| Formula | Symmetry | Method | Remark | Result |
|---|---|---|---|---|
| intermetallic Ag₇Sn | Fm3̄m | r²SCAN | without LO-TO splitting | highest phonon wavenumber at q = 0 (without LO–TO splitting) 162 cm-1 |
| silver cadmium aluminum selenide AgCd₂AlSe₄ | I4̄2m | HSE | without LO-TO splitting | highest phonon wavenumber at q = 0 (without LO–TO splitting) 349 cm-1 |
| cesium indium chloride CsInCl₂ | R3̄m | GGA-PBEsol | - | elastic stiffness constant C33 21.92 GPa; elastic stiffness constant C44 11.56 GPa; Poisson's ratio (Voigt–Reuss–Hill average) 0.349; polycrystalline longitudinal sound velocity 2.713 km s⁻¹; aggregate shear-wave velocity VS 1.307 km s⁻¹; Debye temperature from elastic constants 132.9 K |
| intermetallic NbRhCu₄ | F4̄3m | HSE12 | - | calculated Eg 0.0 eV |
| CsK2I3 | P-3m1 | WC | - | heat of formation -1.7 eV/atom |
| Sc3Al2N5 | C2/m | r2SCAN-L | - | volume 10 Å³/atom |
| barium yttrium silver selenide BaYAgSe₃ | Cmcm | HSE | - | calculated minimum direct energy gap 2.435 eV |
| zirconium niobium vanadium nitride Zr₂NbVN₄ | P3m1 | MACE-MPA-0 (machine-learned potential) | - | elastic stiffness constant C44 117.8 GPa; Poisson's ratio (Voigt–Reuss–Hill average) 0.267; polycrystalline longitudinal sound velocity 7.808 km s⁻¹; aggregate shear-wave velocity VS 4.405 km s⁻¹; Debye temperature from elastic constants 655.4 K |
| intermetallic WRu₂Ni | I4/mmm | r²SCAN | - | wavenumber of the lowest-lying optical phonon at the Brillouin zone centre (negative if imaginary) 129.3 cm-1 |
| calcium tin selenide CaSn₃Se₄ | Pm3̄m | DFT-LDA | - | Debye temperature from elastic constants 258.0 K |
| intermetallic Ti₃Nb₃Au₂ | R32 | HISS | - | N(E) within ~0.2 eV of EF 0.472 states/eV per atom |
| In₂Al₂P₃Sb | Cm | SevenNet-l3i5 (machine-learned potential) | - | Debye temperature from elastic constants 311.1 K |